First-principles data

Within r2SCAN meta-GGA, Pt$_3$IrLa$_2$Ge$_4$ (P$\bar{4}$m2, no. 115) is found to have a density of states at the Fermi level of 0.58 per eV per atom.

Within r2SCAN meta-GGA, AlVZr$_2$ (P4/mmm, no. 123) is found to have a density of states at the Fermi level of 0.60 per eV per atom.

Within r2SCAN meta-GGA, Ru$_2$KO$_8$ (C2/m, no. 12) is found to have a density of states at the Fermi level of 0.59 per eV per atom.

AuTi$_6$As$_2$ (P$\bar{6}$2m, no. 189) was studied in r2SCAN meta-GGA, where its density of states at the Fermi level equals 0.64 per eV per atom.

Within r2SCAN meta-GGA, Sn$_6$CuCa$_2$ (Amm2, no. 38) is found to have a density of states at the Fermi level of 0.34 per eV per atom.

Within r2SCAN meta-GGA, GaIrMg$_2$ (P6$_3$/mmc, no. 194) is found to have a density of states at the Fermi level of 0.52 per eV per atom.

Within r2SCAN meta-GGA, PdNb$_6$Ta$_5$ (Immm, no. 71) is found to have a density of states at the Fermi level of 0.97 per eV per atom.

AgLa$_2$Sb$_4$ (P$\bar{4}$m2, no. 115) was studied in r2SCAN+rVV10, where its density of states at the Fermi level equals 0.45 per eV per atom.

Pt$_6$Ba$_2$AsP (R$\bar{3}$m, no. 166) was studied in r2SCAN meta-GGA, where its density of states at the Fermi level equals 0.43 per eV per atom.

Within r2SCAN meta-GGA, MoNpC$_2$ (Pnma, no. 62) is found to have a density of states at the Fermi level of 0.45 per eV per atom.

Within r2SCAN meta-GGA, GaMn$_4$Nb (F$\bar{4}$3m, no. 216) is found to have a density of states at the Fermi level of 0.77 per eV per atom.

Within r2SCAN meta-GGA, ZnCuF$_6$ (R$\bar{3}$, no. 148) is found to have a density of states at the Fermi level of 0.25 per eV per atom.

Within r2SCAN meta-GGA, Ga$_6$Rh$_7$La$_4$ (Im$\bar{3}$m, no. 229) is found to have a density of states at the Fermi level of 0.50 per eV per atom.

Within r2SCAN meta-GGA, Sc3As2Te (P63/mmc) is found to have a density of states at the Fermi level of 0.30 per eV per atom.

Within r2SCAN meta-GGA, WNbCe$_2$N$_6$ (P2$_1$/c, no. 14) is found to have a density of states at the Fermi level of 0.43 per eV per atom.

SrBa$_5$ (Cm, no. 8) was studied in r2SCAN meta-GGA, where its density of states at the Fermi level equals 0.38 per eV per atom.